Calculated properties

Si at the Ir(111)/α-Al2O3(0001) coincidence interface with Al-terminated α-Al2O3, substituting on the most compressed Ir site, one solute atom per 0.77 nm², matched at 3:1 surface cells, rotated by 30°, Al2O3 strained by -1.1% and -1.1%
functional: r2SCAN
remark: not checked against measurements; an idealized interface, with no sites tried inside the Al2O3; the cell's two interfaces act on each other across the thin layer
segregation energy from a substitutional site in bulk Ir (negative if bound): -0.51 eV

molybdenum at the coincidence-lattice interface between Ir(111) and the N-terminated (000-1) face of wurtzite-structure AlN, substituting on the most compressed Ir site, one solute atom per 0.77 nm², matched at 4:3 surface cells, rotated by 30°, AlN strained by 1% and 1%
functional: r2SCAN
remark: not checked against measurements; an idealized interface, with no sites tried inside the AlN
segregation energy from a substitutional site in bulk Ir (negative if bound): -0.04 eV

Ta at the Ir/TiN coincidence phase boundary with (111) planes facing each other and N-terminated TiN, one solute atom per 1.02 nm², matched at 16:13 surface cells, rotated by 13.9°, TiN strained by 0.8% and 0.8%
functional: RPBE
remark: not checked against measurements; an idealized interface, with no sites tried inside the TiN
segregation energy from a substitutional site in bulk Ir (negative if bound) (most stable site): -1.03 eV

Mo at the Σ3 (112)[1-10] symmetric tilt grain boundary in fcc Ir, substituting on the most compressed Ir site, one solute atom per 0.72 nm²
functional: r2SCAN
remark: this method missed its lab check
segregation energy from a substitutional site in bulk Ir (negative if bound): 0.10 eV

Ta at the coincidence interface of Ir(111) with Si-terminated 3C-SiC(111), one solute atom per 0.77 nm², matched at 4:3 surface cells, rotated by 30°, SiC strained by 1.9% and 1.9%
functional: r2SCAN
remark: not checked against measurements; an idealized interface, with no sites tried inside the SiC
segregation energy from a substitutional site in bulk Ir (negative if bound) (most stable site): -0.18 eV